DFT results

According to DFT-PBEsol, LaIrRhSnP (P4/nmm) has a mean density of states in a window of roughly ±0.2 eV centred on E$_{F}$ of 0.406 states/eV per atom, an arithmetic mean of the Voigt and Reuss shear moduli of 71.43 GPa, a modulus of elasticity (Hill average) of 186.2 GPa, a stiffness matrix element C11 of 232.6 GPa, a stiffness matrix element C12 of 130.8 GPa and a stiffness matrix element C13 of 113.6 GPa. According to r²SCAN+D3(BJ), a 2D form of VTeI (P2$_{1}$/m, no. 11) (2 monolayers) has an IP of 5.29 eV. At the HISS level, a (110)-oriented RbTlS surface (C2/m, no. 12) (t$_{film}$ = 4.2 Å) shows a theoretical VBM–CBM gap of 2.62 eV. At the DFT-r2SCAN level, a (100)-oriented CaMnFeSi$_{2}$ surface (I-4m2, no. 119) (t$_{film}$ = 7.7 Å) (remark: doubtful) shows a spin polarisation near the Fermi level of 4.32 %. According to DFT-r2SCAN, a neutral Bi vacancy defect (Vac$_{\mathrm{Bi}}$) in CsNa$_{2}$Bi (R-3m, no. 166) (32 atoms per supercell) has an average outward displacement of the defect's nearest neighbors of 0.012 Å and a maximum displacement of a host atom from its unrelaxed position of 0.347 Å. At the r²SCAN+rVV10 level, a (11-20)-oriented CrMo$_{3}$C$_{2}$N$_{2}$ surface (P3m1, no. 156) (t$_{film}$ = 5.6 Å) (remark: doubtful: it includes the strain energy of another functional's geometry) shows a specific surface energy of 3.18 J/m². According to DFT-PBEsol, Mo at the Ta position (Mo$_{\mathrm{Ta}}$) in Mg$_{2}$TaN$_{3}$ (C2/m, no. 12) (substitution level 1/6) has an energy of substitution of 2.86 eV. According to HSE12s, the (001) surface of YAl3O6 (C2/c) (10.2 Å film) has a theoretical smallest valence-to-conduction band gap at the same k-point of 5.578 eV. At the PET-MAD-S 1.6 (machine-learned potential) level, a neutral Zn-on-Ga antisite in Mg3ZnGa4 (P-1) (32-atom cell, from the pure elements) shows a formation enthalpy of -0.09 eV. At the DFT-HSE06 level, FeSbSe (P21/c) shows a unit-cell parameter a of 6.145 Å, a unit cell dimension b of 6.098 Å, a c lattice constant of 6.151 Å, a mass density of 8.081 g cm⁻³, a mean NN distance of 2.386 Å and a lattice parameter β (conventional cell) of 113.8 degrees. When it is measured, the density is 7.65 g/cm³ (arsenopyrite type, 298 K, X-ray density). According to HISS, a 2D form of Mo$_{3}$S$_{2}$Se$_{4}$ (Cm, no. 8) (layer count 1) (remark: doubtful) has an electron affinity (EA) of 3.84 eV. According to PET-OMAD-S (machine-learned potential), K$_{4}$AuBr$_{2}$Cl (P2/m, no. 10) has an arithmetic mean of the Voigt and Reuss shear moduli of 7.45 GPa, a modulus of elasticity (Hill average) of 18.84 GPa, a maximum zone-centre vibrational frequency of the computational cell of 144.9 cm^-1, a Hill-averaged Poisson ratio of 0.264, a polycrystalline longitudinal sound velocity of 2.650 km/s and a v$_{t}$ (polycrystal) of 1.500 km/s. According to optB88-vdW, a neutral Au vacancy defect (Vac$_{\mathrm{Au}}$) (10-fold site) in MgAu$_{5}$Bi (P4/mmm, no. 123) (28 atoms per supercell) has a mean density of states in a window of roughly ±0.4 eV centred on E$_{F}$ of 0.382 states/eV per atom. At the DFT-PBEsol level, Ti$_{4}$Co$_{5}$Ir$_{3}$ (Pm, no. 6) shows a formation energy of -0.48 eV per atom. At the revTPSS level, zinc selenide (P4$_{2}$/mnm, no. 136) shows a median ħω of optical transitions of 5.347 eV. According to DFT-HSE06, a neutral Pt vacancy defect (Vac$_{\mathrm{Pt}}$) (next to 12 Pt) in Pt$_{7}$Ag (Fm-3m, no. 225) (32 atoms per supercell) has a mean density of states in a window of roughly ±0.4 eV centred on E$_{F}$ of 0.814 states/eV per atom. At the DFT-HSE06 level, CaZnSbH (P3m1, no. 156) shows a theoretical largest gap near E$_{F}$ of 1.552 eV and a theoretical highest occupied to lowest unoccupied eigenvalue gap of 1.552 eV. According to DFT-PBEsol, Si at the C position (Si$_{\mathrm{C}}$) in Ti$_{3}$AuC (Cmcm, no. 63) (substitution level 1/6) has a mean density of states in a window of roughly ±0.4 eV centred on E$_{F}$ of 0.801 states/eV per atom. At the PET-OMat-S (machine-learned potential) level, a (010)-oriented AuSnInSe$_{3}$ surface (Cmcm, no. 63) (t$_{film}$ = 13.9 Å) shows a specific surface energy of 0.15 J/m². According to DFT-PBEsol, N substituting for O (site 2 of 3) in Ba2Ir3O8 (C2/m) (1 in 16) has an energy of substitution of 2.42 eV. At the r²SCAN+SOC level, Na at the Zr position (Na$_{\mathrm{Zr}}$) in ZrIrPt$_{2}$ (P4/mmm, no. 123) (substitution level 1/8) shows an energy of substitution of 3.90 eV. At the r²SCAN+rVV10 level, Co at the Ni position (Co$_{\mathrm{Ni}}$) in NiBiTe (Pmn2$_{1}$, no. 31) (substitution level 1/8) shows a mean density of states in a window of roughly ±0.4 eV centred on E$_{F}$ of 0.516 states/eV per atom. According to DFT-r2SCAN, neutral antisite Zr on the Co sublattice (Zr$_{\mathrm{Co}}$) (6-fold site) in Zr$_{4}$Co$_{7}$Ge$_{6}$ (Im-3m, no. 229) (relative to the pure elements, supercell of 34 atoms) has a formation enthalpy of 0.87 eV. According to HSE12s+SOC, Sn$_{3}$S$_{3}$Se$_{2}$Te (Cm, no. 8) has a theoretical VBM–CBM gap of 0.54 eV.